DFT results

amorphous Ta2O5 on GaN
functional: r²SCAN with hybrid band edges
remark: a learned potential made the glass; this method failed a lab check: barrier for electrons
band offset CBM(Ta2O5) − CBM(GaN): 1.35 eV

Si(110)/trigonal Si3N4(10-10) heterojunction
functional: r²SCAN+rVV10 with HSE06 band edges
band offset VBM(Si) − VBM(Si3N4): 1.64 eV
band offset CBM(Si) − CBM(Si3N4): -3.39 eV
expt.: the interface of Si with Si3N4 (amorphous): valence band offset = 1.78 eV (in size, film, (001) face, face is that of the Si substrate), conduction band offset = 2 eV (in size, film)